Calculated properties

r²SCAN+rVV10 gives tetragonal Li2CaC3 in I4/mmm, no. 139 a net magnetic moment μ of 0.00 μB per atom.
DFT (r2SCAN) gives triclinic PrBS3 in P-1, no. 2 (remark: 4f levels left out) a theoretical band-gap energy of 2.68 eV.
DFT (r2SCAN) gives orthorhombic TiCrB2 in Amm2, no. 38 a density of 5.46 g/cc, an energy relative to the most stable decomposition products of 114 meV atom⁻¹, a cohesion energy of 5.86 eV per atom and an electronic density of states at the Fermi level N(E_F) of 0.17 per eV per atom.
DFT (r2SCAN) gives TlSbP2Se6 in P21 an electronic contribution to the dielectric constant from r2SCAN of 8.59.
DFT (PBEsol) gives cubic Sm3CSb in Pm-3m, no. 221 a Hubbard-I f-to-conduction-band excitation energy of 5.4 eV.
r²SCAN+rVV10 predicts that tetragonal NaTlZn2F6 in P4/mmm, no. 123 has a bulk elastic modulus of 89 GPa.
DFT (r2SCAN) predicts that orthorhombic Li4PdO3 in Pmmm, no. 47 has a net magnetic moment μ of 0.00 μB per atom.
r²SCAN+rVV10 gives monoclinic Gd(OH)S in P2_1/m, no. 11 a volume of 15.9 A^3/atom.
DFT (r2SCAN) gives orthorhombic Mg5Ni2Co3O9 in Pmm2, no. 25 a net magnetic moment μ of 0.00 μB per atom.
r²SCAN+rVV10 predicts that hexagonal ScHCl2 in P6_3/mmc, no. 194 has a net magnetic moment μ of 0.00 μB per atom.
hybrid DFT (HSE06) gives orthorhombic CsHf2Se6 in Immm, no. 71 a net magnetic moment μ of 0.00 μB per atom.
DFT (PBE) predicts that hexagonal LiMgSn in P-62m, no. 189 has a density of 3.74 g/cc, an energy relative to the most stable decomposition products of 0 meV atom⁻¹, a cohesion energy of 2.39 eV per atom and an electronic density of states at the Fermi level N(E_F) of 0.19 per eV per atom.